PBEsol ΔSCF on r2SCAN+rVV10 geometries run on hydroxylated anatase TiO2(001), with 4.7 terminal OH per nm², surface Ti atom (bonded to 5 O, and to O of the adsorbate; 1.6 Å below the adsorbate-free surface's top heavy atom) beside intact adsorbed BuOH, coverage 0.78 per nm² (remark: the real surface's full reconstruction is left out; less sure for a transition metal in a compound) finished: Ti 2p3/2 binding energy shift relative to the substrate peak = 0.05 eV
PBEsol ΔSCF on r2SCAN+rVV10 geometries run on clean TiN(100), surface Ti atom (bonded to 5 N, and to Al of the adsorbate; 0.1 Å below the adsorbate-free surface's top heavy atom) beside the adsorbed product of the step AlMe2Cl → AlMeCl* + Me*, adsorbed at a surface density of 0.86 × 10¹⁴ per cm² (remark: its lab check passed, but had no case like this; the program warned about the relaxation's electronic state; the product may have lower forms) finished: Ti 2p3/2 binding energy shift relative to the substrate peak = -0.17 eV